crystal & system & theory & remark & result \\
\hline
a C dangling bond (backed by three Si) near the interface of Al2O3 on 4H-SiC(0001) & 1.0 Å into the 4H-SiC from interface 2, the C face, (000-1), of 4H-SiC against Al2O3, total charge 0, reaction: among the atoms of C• + H2, a step that breaks C-H and Al-H and forms C-H, Al-H and Al-H & r²SCAN & one path at one site in one model; a more direct path may be much lower; an end point may not be fully relaxed; more than one step, with one saddle converged; the path dips below its start; the same calculation in HSE06 missed its lab check & energy barrier from the initial state to the transition state 0.23 eV \\
a Si dangling bond (backed by three N) near the interface of Si3N4 on the polar faces of GaN & 5.1 Å into the amorphous Si3N4 from interface 2, the N face, (000-1), of GaN against Si3N4, total charge 0, reaction: Si• + H2 → Si-H + H & RPBE & one path at one site in one model; not checked against measurements & energy barrier from the initial state to the transition state 0.53 eV; reverse reaction barrier 0.05 eV; energy of the final state relative to the initial state 0.48 eV \\
As_2O≡Ga• centre near the interface of Al$_{2}$O$_{3}$ on cation-terminated In$_{0.5}$Ga$_{0.5}$As(001) & 0.5 Å into the In0.5Ga0.5As from interface 2, the lower cation-terminated (001) face of In0.5Ga0.5As against Al2O3, total charge 0, reaction: Ga-H + H′2 → Ga-H′ + HH′ & RPBE & one path at one site in one model; the reactants have a lower arrangement; not checked against measurements & energy barrier from the initial state to the transition state 0.36 eV; energy of the final state relative to the initial state -0.26 eV \\
O vacancy near the interface of SiO$_{2}$ on Si$_{0.75}$Ge$_{0.25}$(001) at the in-plane lattice constant of Si & 5.7 Å into the amorphous SiO2 from interface 1, total charge 0, reaction: Si-Si + H2O → Si-OH + H-Si & RPBE & one path at one site in one model; not checked against measurements & energy barrier from the initial state to the transition state 2.07 eV; reverse reaction barrier 2.88 eV; energy of the final state relative to the initial state -0.81 eV \\
•Si≡O_3 centre near the Si(001)/SiO$_{2}$ interface (model 3) & 3.6 Å into the amorphous SiO2 from interface 2, total charge 0, reaction: Si• + H2O → Si-OH + H & HISS & one path at one site in one model; the released atom ends up bonded, not free; not checked against measurements & energy barrier from the initial state to the transition state 1.13 eV \\
an O vacancy near the interface of Si4O5N2 on Si(001) & 0.3 Å into the amorphous Si4O5N2 from interface 1, total charge +1, reaction: Si-H-Si → Si-Si + H on a nearby anion & r²SCAN & one path at one site in one model; an end point may not be fully relaxed; more than one step, with one saddle converged; the path dips below its start; not checked against measurements & energy barrier from the initial state to the transition state 1.68 eV \\
regular Si-O bond near the interface of SiO2 on the polar faces of 4H-SiC & 1.7 Å into the amorphous SiO2 from interface 1, the Si face, (0001), of 4H-SiC against SiO2, total charge 0, reaction: Si-O + H2 → Si-H + H-O & r²SCAN+rVV10 & one path at one site in one model; not checked against measurements & energy barrier from the initial state to the transition state 3.02 eV; reverse reaction barrier 1.11 eV; energy of the final state relative to the initial state 1.91 eV \\
regular Si-O bond near the interface of orthorhombic Hf0.5Zr0.5O2(100) on amorphous SiO2 & 0.6 Å into the amorphous SiO2 from interface 1, total charge 0, reaction: among the atoms of Si-O + HF, a step that breaks Hf-O, Hf-O, Si-O, Si-F and O-H and forms Hf-O, Hf-O, Si-F, Si-O and O-H & RPBE & one path at one site in one model; a more direct path may be much lower; may include a change elsewhere in the stack; more than one step, with one saddle converged; not checked against measurements & energy barrier from the initial state to the transition state 1.86 eV; reverse reaction barrier 0.17 eV \\
O-vacancy defect near the interface of an amorphous SiO$_{2}$ film on amorphous InGaZnO$_{4}$ (model #2) & 0.5 Å into the amorphous InGaZnO4 from interface 1, total charge +2, reaction: H in the O vacancy + H on a nearby anion → the vacancy + H2 & HISS & one path at one site in one model; an end point may not be fully relaxed; the reactants have a lower arrangement; not checked against measurements & energy barrier from the initial state to the transition state 1.02 eV; energy of the final state relative to the initial state 0.14 eV \\
germanium dangling bond with two Si back-bonds and one Ge back-bond near the SiO$_{2}$/Si$_{0.25}$Ge$_{0.75}$(001) interface, Si$_{0.25}$Ge$_{0.75}$ relaxed & 0.9 Å into the Si0.25Ge0.75 from interface 1, total charge 0, reaction: Ge• + H2 → Ge-H + H & HSE06 & one path at one site in one model; the released atom ends up bonded, not free; this method missed its lab check & energy barrier from the initial state to the transition state 0.75 eV \\
threefold-coordinated Si atom bonded to two Ge and one O close to the interface between a HfO$_{2}$/SiO$_{2}$ bilayer and Si$_{0.75}$Ge$_{0.25}$(001) epitaxially strained to Si & 0.4 Å into the Si0.75Ge0.25 from interface 4, the lower (001) face of Si0.75Ge0.25 against SiO2, total charge 0, reaction: Si-H + NH3 → Si-NH2 + H2 & r²SCAN & one path at one site in one model; not checked against measurements & energy barrier from the initial state to the transition state 2.75 eV \\
•Ge≡Ge3 defect near the Al$_{2}$O$_{3}$/Ge(001) interface & 0.7 Å into the Ge from interface 1, the upper (001) face of Ge against Al2O3, total charge 0, reaction: among the atoms of Ge• + HF, a step that breaks Ge-Ge and O-H and forms Ge-H and Ge-O & LC-ωPBE & one path at one site in one model; a more direct path may be much lower; not checked against measurements & energy barrier from the initial state to the transition state 1.76 eV; reverse reaction barrier 0.10 eV \\
N dangling bond (backed by three Ga) near the interface of SiO$_{2}$ on the polar faces of GaN & 0.9 Å into the GaN from interface 2, the N face, (000-1), of GaN against SiO2, total charge +1, reaction: N-H + H on an anion → bare N + H2 & r²SCAN & one path at one site in one model; more than one step, with one saddle converged; the reactants have a lower arrangement; a lower spin state wasn't relaxed; not checked against measurements & energy barrier from the initial state to the transition state 5.16 eV \\
N(Ga)2(Al) dangling-bond defect near the interfaces of Si$_{3}$N$_{4}$ with the polar faces of Al$_{0.25}$Ga$_{0.75}$N & 1.0 Å into the Al0.25Ga0.75N from interface 2, the N face, (000-1), of Al0.25Ga0.75N against Si3N4, total charge +1, reaction: N-H + H on an anion → bare N + H2 & HISS & one path at one site in one model; the bonds that change differ from those named; the H2 is bound to the site; a doubtful saddle; no saddle lies above both ends; more than one step, with one saddle converged; the path dips below its start; a lower spin state wasn't relaxed; not checked against measurements & energy barrier from the initial state to the transition state 5.09 eV \\
regular O atom near the a-HfO$_{2}$/a-InGaZnO$_{4}$ interface & 6.4 Å into the amorphous InGaZnO4 from interface 1, total charge +1, reaction: O-H → H on another O, sought towards the channel's middle & r²SCAN & one path at one site in one model; the start is hardly a minimum; not checked against measurements & energy barrier from the initial state to the transition state 0.02 eV; energy of the final state relative to the initial state -0.32 eV \\
Ga dangling bond with two As and one O back-bond near the Al$_{2}$O$_{3}$/Ga-terminated GaAs(001) interface & 0.8 Å into the GaAs from interface 1, the upper cation-terminated (001) face of GaAs against Al2O3, total charge 0, reaction: Ga• + H2O → Ga-OH + H & HISS & one path at one site in one model; the released atom ends up bonded, not free; an end point may not be fully relaxed; more than one step, with one saddle converged; not checked against measurements & energy barrier from the initial state to the transition state 0.92 eV \\
near-interface O vacancy in HfSiO$_{4}$/Si(001) & 0.4 Å into the amorphous HfSiO4 from interface 1, the upper (001) face of Si against HfSiO4, total charge +1, reaction: H in the O vacancy → the vacancy + H on a nearby anion & r²SCAN & one path at one site in one model; not checked against measurements & energy barrier from the initial state to the transition state 1.90 eV \\
a Ge dangling bond (backed by three O) near the interface of GeO2 on Ge(001) & 3.7 Å into the amorphous GeO2 from interface 2, total charge 0, reaction: Ge-H + H′2 → Ge-H′ + HH′ & HISS & one path at one site in one model; not checked against measurements & energy barrier from the initial state to the transition state 3.42 eV \\
regular O atom near the a-HfO$_{2}$/a-In$_{2}$O$_{3}$ interface & 0.0 Å into the amorphous HfO2 from interface 1, total charge +1, reaction: O-H → H on another O, sought towards the channel's middle & HSE06 & one path at one site in one model; not checked against measurements & energy barrier from the initial state to the transition state 0.15 eV; reverse reaction barrier 0.81 eV; energy of the final state relative to the initial state -0.66 eV \\
regular gallium-oxygen bond near the interface of amorphous HfO$_{2}$ on amorphous InGa$_{3}$Zn$_{2}$O$_{8}$ & 2.2 Å into the amorphous InGa3Zn2O8 from interface 1, total charge 0, reaction: Ga-O + H2 → Ga-H + H-O & RPBE & one path at one site in one model; the bonds that change differ from those named; not checked against measurements & energy barrier from the initial state to the transition state 1.41 eV; reverse reaction barrier 1.33 eV; energy of the final state relative to the initial state 0.08 eV \\
a regular Si-O bond near the interface of amorphous HfO2 on amorphous SiO2 & 1.3 Å into the amorphous SiO2 from interface 1, total charge 0, reaction: Si-O + HF → Si-F + H-O & RPBE & one path at one site in one model; an end point may not be fully relaxed; more than one step, with one saddle converged; the path dips below its start; not checked against measurements & energy barrier from the initial state to the transition state 1.57 eV \\
oxygen vacancy near the a-HfO$_{2}$/a-InGaZn$_{4}$O$_{7}$ interface & 2.7 Å into the amorphous InGaZn4O7 from interface 1, total charge +1, reaction: H in the O vacancy → the vacancy + H on a nearby anion & HSE06 & one path at one site in one model; the reactants have a lower arrangement; not checked against measurements & energy barrier from the initial state to the transition state 1.23 eV; energy of the final state relative to the initial state 0.17 eV \\
a regular Al-O bond near the interface of Al2O3 on GaN(0001) & 1.6 Å into the amorphous Al2O3 from interface 1, the Ga face, (0001), of GaN against Al2O3, total charge 0, reaction: among the atoms of Al-O + H2, a step that breaks Ga-O, O-Al and H-H and forms Ga-H and O-H & HISS & one path at one site in one model; a more direct path may be much lower; not checked against measurements & energy barrier from the initial state to the transition state 0.92 eV; reverse reaction barrier 0.55 eV \\
a regular Si-O bond near the interface of amorphous La2O3 on amorphous SiO2 & 2.7 Å into the amorphous SiO2 from interface 1, total charge 0, reaction: Si-O + H2 → Si-H + H-O & HSE06 & one path at one site in one model; may include a change elsewhere in the stack; not checked against measurements & energy barrier from the initial state to the transition state 1.84 eV; reverse reaction barrier 1.86 eV; energy of the final state relative to the initial state -0.02 eV \\